- aqueous oxidation of the Si-H bond of SiH(SiH₃)₂-H (a cluster model of silicon) by H₂O₂ with HF, microsolvated by 3 additional waters, 1 M etchant with its components preassociated, oxidation in a single step: DLPNO-CCSD(T)/CBS//B3LYP-D4 plus ωB97M-V/SMD solvation (remark: this method missed its lab check) free energy of activation ΔG_act (25 °C, max. rise from reactants or any prior minimum) 145.8 kJ/mol, log10 of the per-bond transition state theory rate in s⁻¹ at 25 °C with 1 M preformed etchant complex -12.7
- cleavage of the Si–O bond in Si(CH₃)(OH)₂-OSiH₃, a molecular model of low-k organosilicate glass, by aqueous HF, extra explicit waters: 6, etchant: 1 M, mechanism: associative, path: alternative to the lowest found: ωB97M-V/C-PCM//B3LYP-D4 (remark: this method missed its lab check) free energy of activation ΔG_act (25 °C, max. rise from reactants or any prior minimum) 68.0 kJ/mol
- aqueous Ge–Si hydrolysis (cluster: GeH(SiH₃)₂-SiH₃, model for: SiGe, reagent: H2O, assisting species: NH₃), 3 extra explicit H2O, [etchant] = 1 M, direct, adduct-free alternative to the lowest pathway found: r²SCAN-D4/SMD//B3LYP-D4 (remark: this method missed its lab check; ωB97M-V's barriers for Ge and SiGe are far above those from measured etch rates) free energy of activation ΔG_act (25 °C, max. rise from reactants or any prior minimum) 167.4 kJ/mol
- wet-etch step in which aqueous HF₂⁻ cleaves the SiC or SiCO model cluster SiF₃-CH₂Si(OH)₃ at the Si-C bond, with 3 extra explicit water molecules and 1 M etchant, via an associative route: PBE0-D3(BJ)/SMD//B3LYP-D4 (remark: this method missed its lab check) free energy of activation ΔG_act (25 °C, max. rise from reactants or any prior minimum) 107.6 kJ/mol, lg(k/s⁻¹) per bond from Eyring theory at 25 °C and c(etchant) = 1 mol/L -6.1
- Si-O bond breaking by HF(aq) in SiO₂ modeled as a Si(OH)₂F-OSiH₃ cluster, 1 extra explicit H2O, etchant concentration 1 mol/L, stepwise via adduct: ωB97M-V/C-PCM//B3LYP-D4 (remark: this method missed its lab check) free energy of activation ΔG_act (25 °C, max. rise from reactants or any prior minimum) 65.9 kJ/mol, lg(k/s⁻¹) per bond from Eyring theory at 25 °C and c(etchant) = 1 mol/L 1.2
- the aqueous oxidation of the Si-H bond of Si(SiH3)2(OH)-H (a cluster model of silicon) by H2O2 with HF, 3 further explicit waters, etchant at 1 mol/L, its parts already together, multistep oxidation: ωB97M-V/C-PCM//B3LYP-D4 (remark: this method missed its lab check) free energy of activation ΔG_act (25 °C, max. rise from reactants or any prior minimum) 121.1 kJ/mol, log10 of the per-bond transition state theory rate in s⁻¹ at 25 °C with 1 M preformed etchant complex -8.4
- wet-chemical oxidation of SiGe by aqueous peracetic acid as modeled at the Si-H bond of the SiH(GeH₃)(OH)-H cluster, concerted oxidation pathway, an alternative to the lowest one located, 3 additional explicit waters, etchant concentration 1 mol/L: PBE0-D3(BJ)/SMD//B3LYP-D4 (remark: this method missed its lab check) free energy of activation ΔG_act (25 °C, max. rise from reactants or any prior minimum) 102.7 kJ/mol
- the aqueous cleavage of the B-O bond of B(OH)F-OSi(OH)3 (a cluster model of borosilicate glass) by H3PO4 with H3O⁺, 3 further explicit waters, etchant at 1 mol/L, its parts already together, an alternative to the lowest path found, associative path: ωB97M-V/C-PCM//B3LYP-D4 (remark: this method missed its lab check) free energy of activation ΔG_act (25 °C, max. rise from reactants or any prior minimum) 64.4 kJ/mol
- Si-C bond cleavage of the Si(OH)₃-C₆H₅ cluster by the HF₂⁻ anion in aqueous solution (pristine or plasma-exposed low-k film model), with 3 extra explicit water molecules and 1 M etchant, via an associative route: r²SCAN-D4/SMD//B3LYP-D4 (remark: this method missed its lab check) free energy of activation ΔG_act (25 °C, max. rise from reactants or any prior minimum) 102.8 kJ/mol, lg(k/s⁻¹) per bond from Eyring theory at 25 °C and c(etchant) = 1 mol/L -5.2
- water attack facilitated by H₃PO₄(aq) on the SiN_x model cluster Si(NH₂)₂F-N(SiH₃)₂ with rupture of the Si–N bond, with 3 extra explicit water molecules and 1 M etchant, via an associative route: LC-ωPBE-D3(BJ)/SMD//B3LYP-D4 (remark: this method missed its lab check; probably overstates the barrier, as another protonated group would leave first; counts from a minimum that may not be reached; ωB97M-V's Si-N barriers are far below those from measured etch rates) Gibbs free energy barrier at 25 °C (largest rise from the reactants or any preceding minimum, including off-path minima) 42.3 kJ/mol, lg(k/s⁻¹) per bond from Eyring theory at 25 °C and c(etchant) = 1 mol/L 5.4
- the aqueous cleavage of the Si-N bond of Si(OH)3-NHSiH3 (a cluster model of silicon nitride) by H3PO4 with H3O⁺, 3 further explicit waters, etchant at 1 mol/L, its parts already together, associative path: PBE0-D3(BJ)/SMD//B3LYP-D4 (remark: this method missed its lab check; ωB97M-V's Si-N barriers are far below those from measured etch rates) free energy of activation ΔG_act (25 °C, max. rise from reactants or any prior minimum) 36.7 kJ/mol, log10 of the per-bond transition state theory rate in s⁻¹ at 25 °C with 1 M preformed etchant complex 6.4
- the aqueous cleavage of the Sn-O bond of SnF3-OSn(OH)3 (a cluster model of SnO2) by HF2⁻, 3 further explicit waters, etchant at 1 mol/L, a path on which the metal first binds the new group: PBE0-D3(BJ)/SMD//B3LYP-D4 (remark: this method missed its lab check; the metal has fewer neighbors than in many solids, so may react far more easily than its film; the metal may hold too few waters; ωB97M-V's barriers on metals are below measured ones; forms with a further bridge, which can be much lower, were left out) free energy of activation ΔG_act (25 °C, max. rise from reactants or any prior minimum) 86.6 kJ/mol, lg(k/s⁻¹) per bond from Eyring theory at 25 °C and c(etchant) = 1 mol/L -2.4
- wet-etch step in which aqueous HF₂⁻ breaks the Hf-O bond of the HfO₂ cluster model Hf(OH)₃-OHf(OH)₃, 1 M etchant, 3 more waters treated explicitly, bond from the metal to the incoming group forms first: r²SCAN-D4/SMD//B3LYP-D4 (remark: this method missed its lab check; the metal has fewer neighbors than in many solids, so may react far more easily than its film; the metal may hold too few waters; ωB97M-V's barriers on metals are below measured ones; forms with a further bridge, which can be much lower, were left out) free energy of activation ΔG_act (25 °C, max. rise from reactants or any prior minimum) 56.6 kJ/mol, lg(k/s⁻¹) per bond from Eyring theory at 25 °C and c(etchant) = 1 mol/L 2.9
- aqueous cleavage of the Si-O bond of SiF-O at a corner of the prism Si6O9, on the edge between its two triangles, whose other corners bear H (a cluster model of SiO2) by acid hydrolysis with H3O⁺, extra explicit waters: 3, etchant: 1 M, mechanism: associative, path: alternative to the lowest found: ωB97M-V/SMD//B3LYP-D4 (remark: this method missed its lab check; probably too high, as the hydronium must stay beside the bond) free energy of activation ΔG_act (25 °C, max. rise from reactants or any prior minimum) 110.6 kJ/mol
- aqueous H₂PO₄⁻ cleavage of the Si-O bond of Si(OH)₂-O in a Si(OH)₂O(SiH₂O)₃ ring cluster for SiO₂, extra explicit waters: 3, etchant: 1 M, mechanism: associative, path: alternative to the lowest found: ωB97M-V/C-PCM//B3LYP-D4 (remark: this method missed its lab check) free energy of activation ΔG_act (25 °C, max. rise from reactants or any prior minimum) 71.3 kJ/mol
- acid hydrolysis of the Sn–O bond in the SnO₂ cluster model Sn(OH)₃-OSn(OH)₃ by aqueous H₃O⁺, reactants plus 4 explicit H2O, etchant conc. 1 M, hydrolysis route: ωB97M-V/SMD//B3LYP-D4 (remark: this method missed its lab check; the metal has fewer neighbors than in many solids, so may react far more easily than its film; the metal may hold too few waters; ωB97M-V's barriers on metals are below measured ones; forms with a further bridge, which can be much lower, were left out) free energy of activation ΔG_act (25 °C, max. rise from reactants or any prior minimum) 51.1 kJ/mol, lg(k/s⁻¹) per bond from Eyring theory at 25 °C and c(etchant) = 1 mol/L 3.8
- the aqueous cleavage of the Si-N bond of Si(OSiH3)2(NH2)-NHSiH3 (a cluster model of silicon oxynitride) by HF with H3PO4, 3 further explicit waters, etchant at 1 mol/L, its parts already together, an alternative to the lowest path found, associative path: ωB97M-V/C-PCM//B3LYP-D4 (remark: this method missed its lab check; a structure keeps a stray imaginary mode; ωB97M-V's Si-N barriers are far below those from measured etch rates) free energy of activation ΔG_act (25 °C, max. rise from reactants or any prior minimum) 74.9 kJ/mol
- aqueous Ge–Ge hydrolysis of the germanium model cluster GeH₂(GeH₃)–GeH₃, in water alone, 1 additional explicit solvent water, direct route with no adduct: ωB97M-V/C-PCM//B3LYP-D4 (remark: this method missed its lab check; a lower path may exist; ωB97M-V's barriers for Ge and SiGe are far above those from measured etch rates) free energy of activation ΔG_act (25 °C, max. rise from reactants or any prior minimum) 192.0 kJ/mol, log₁₀(k_TST/s⁻¹) per bond (pure H₂O, 25 °C) -20.8
- Si(CH₃)₂-O Si-O bond of the ring Si(CH₃)₂O(SiH₂O)₂ (a low-k organosilicate cluster model) cleaved by H₃PO₄ in water, extra explicit waters: 3, etchant: 1 M, mechanism: associative, path: alternative to the lowest found: r²SCAN-D4/SMD//B3LYP-D4 (remark: this method missed its lab check) free energy of activation ΔG_act (25 °C, max. rise from reactants or any prior minimum) 101.8 kJ/mol
- the aqueous cleavage of the Ti-N bond of Ti(OOH)(OH)2-NHTi(OH)3 (a cluster model of titanium nitride in peroxide) by HF with H3O⁺, 3 further explicit waters, etchant at 1 mol/L, its parts already together, a path on which the metal first binds the new group: r²SCAN-D4/SMD//B3LYP-D4 (remark: this method missed its lab check; the metal has fewer neighbors than in many solids, so may react far more easily than its film; the metal may hold too few waters; ωB97M-V's barriers on metals are below measured ones; forms with a further bridge, which can be much lower, were left out) free energy of activation ΔG_act (25 °C, max. rise from reactants or any prior minimum) 33.4 kJ/mol, log10 of the per-bond transition state theory rate in s⁻¹ at 25 °C with 1 M preformed etchant complex 6.9
- aqueous H₂O₂/F⁻ oxidation of the Ge-Si bond in a GeH₃-SiH₃ cluster representing SiGe, 3 additional explicit water molecules, 1 M preassociated etchant, stepwise oxidation: ωB97M-V/SMD//B3LYP-D4 (remark: this method missed its lab check; ωB97M-V's barriers for Ge and SiGe are far above those from measured etch rates) free energy of activation ΔG_act (25 °C, max. rise from reactants or any prior minimum) 96.5 kJ/mol, log10 of the per-bond transition state theory rate in s⁻¹ at 25 °C with 1 M preformed etchant complex -4.1
- F⁻-induced Hf–O bond scission in the HfO₂ model cluster Hf(OH)F₂-OHf(OH)₃ in water, 1 M etchant, 3 more waters treated explicitly, bond from the metal to the incoming group forms first: PBE0-D3(BJ)/SMD//B3LYP-D4 (remark: this method missed its lab check; the metal has fewer neighbors than in many solids, so may react far more easily than its film; the metal may hold too few waters; ωB97M-V's barriers on metals are below measured ones; forms with a further bridge, which can be much lower, were left out) free energy of activation ΔG_act (25 °C, max. rise from reactants or any prior minimum) 67.0 kJ/mol, lg(k/s⁻¹) per bond from Eyring theory at 25 °C and c(etchant) = 1 mol/L 1.1
- Si nitride Si-N scission by H₃PO₄ (Si(OH)₃-NH₂ cluster, aqueous phase), with 6 extra explicit water molecules and 1 M etchant, via an associative route: ωB97M-V/C-PCM//B3LYP-D4 (remark: this method missed its lab check; ωB97M-V's Si-N barriers are far below those from measured etch rates) free energy of activation ΔG_act (25 °C, max. rise from reactants or any prior minimum) 22.7 kJ/mol, lg(k/s⁻¹) per bond from Eyring theory at 25 °C and c(etchant) = 1 mol/L 8.8
- the aqueous cleavage of the Si-N bond of Si(OSi(OH)3)(OH)2-NHSiH3 (a cluster model of nitride with silica on it) by water (helped by NH3), 3 further explicit waters, etchant at 1 mol/L, associative path: LC-ωPBE-D3(BJ)/SMD//B3LYP-D4 (remark: this method missed its lab check; ωB97M-V's Si-N barriers are far below those from measured etch rates) free energy of activation ΔG_act (25 °C, max. rise from reactants or any prior minimum) 55.6 kJ/mol, lg(k/s⁻¹) per bond from Eyring theory at 25 °C and c(etchant) = 1 mol/L 3.1